Computed values

Formula	Symmetry	Functional	Remark	Result
HfSnO4	I41/amd	PET-MAD-S 1.6 (machine-learned potential)	without LO-TO splitting	highest optical phonon frequency at Γ 871 cm-1
Cu7In	Fm-3m	DFT (LDA)	-	cell volume per atom 12.1 Å³ per atom
MgPbP2 (magnesium lead phosphide)	I-42d, no. 122	DFT-PBEsol	-	ΔHf -0.07 eV per atom
BeCdHgZnS4	Pm, no. 6	PET-MAD-S 1.6 (machine-learned potential)	without LO-TO splitting	highest optical phonon frequency at Γ 522 cm-1